{"compound": "As_2O≡Ga• near Al2O3 on cation-terminated In0.5Ga0.5As(001)", "system": "0.5 Å into the In0.5Ga0.5As from interface 1, the upper cation-terminated (001) face of In0.5Ga0.5As against Al2O3, total charge 0, reaction: Ga-H → H in one of that atom's back bonds", "method": "HISS + transition-state theory with a kT/h prefactor", "remark": "one path at one site in one model; the bonds that change differ from those named; not checked against measurements", "log₁₀ of the forward reaction rate (s⁻¹) including zero-point energy at 125 °C": -5.6, "log₁₀ of the forward reaction rate (s⁻¹) including zero-point energy at 400 °C": 2.2}
{"compound": "Sc-doped Rh(100) (one substitutional dopant, site 1.8 Å below the surface)", "method": "rev-vdW-DF2", "remark": "this method missed its lab check on pure metals", "reaction energy ΔE for host + Sc(s) → Sc-substituted host + Rh(s) [eV]": -2.27, "impurity segregation energy, E(this site) − E(same site type 3.7 Å deep) [eV]": -0.34}
{"compound": "reaction Sc(N(CH3)2)3* → Sc(CH3NCH2)(N(CH3)2)2* + H* on Al/Sc-terminated Al3Sc(111) precovered with 3.4 CH3CH(CH2)CH3 per nm²", "system": "slab area 2.03 × 10⁻¹⁴ cm² per cell", "method": "r2SCAN+rVV10//rev-vdW-DF2", "remark": "the same calculation in rev-vdW-DF2 missed its lab check on clean surfaces' barriers; it binds differently on the clean surface", "transition-state energy relative to that on the clean surface, both referenced to the gas phase [eV]": 2.53}
{"compound": "porous low-k organosilicate glass (SiCOH) with two methyl groups per three Si atoms (simulated as Si27C18O45H54)", "system": "reaction Si-CH3 + H2S → Si-SH + CH4 of one molecule with one Si-CH3 bond, transition structure for one typical scissile bond (originally 1.84 Å), attack at Si bearing 3 O and 1 C, leaving-group C attached to 3 H and 1 Si at 110°, 111° and 111° to the intact bond", "method": "r2SCAN+rVV10", "remark": "the glass is a bond-switching model", "Bader charge on Si at the site of attack [e]": 3.14, "net atomic charge of the leaving C from Bader analysis [e]": -0.59, "Bader charge q of the S from the incoming molecule [e]": -0.50, "Bader charge q(H) of the transferred atom [e]": 0.14}